{"compound": "LaVOTe2", "space_group": "C2/m", "method": "r²SCAN", "formation energy [eV per atom]": -1.88}
{"compound": "Cs4CrReP4", "space_group": "C2/m", "method": "r2SCAN+rVV10", "formation energy [eV per atom]": -0.51}
{"compound": "La2O(CN2)2", "space_group": "C2/m", "method": "r²SCAN", "formation energy [eV per atom]": -1.40}
{"compound": "ZrRu2Zn", "space_group": "Fm-3m", "method": "r²SCAN", "formation energy [eV per atom]": -0.32}
{"compound": "NaPuBi2", "space_group": "P4/mmm", "method": "HSE", "formation energy [eV per atom]": -0.55}
{"compound": "EuBeSiO4", "space_group": "P6_3", "method": "r2SCAN+rVV10", "formation energy [eV per atom]": -3.19}
{"compound": "brannerite-type zinc metavanadate", "method": "r2SCAN+U", "formation energy [eV per atom]": -2.20}
{"compound": "MgFeCrO4", "space_group": "Cmc2_1", "method": "r²SCAN", "formation energy [eV per atom]": -2.28}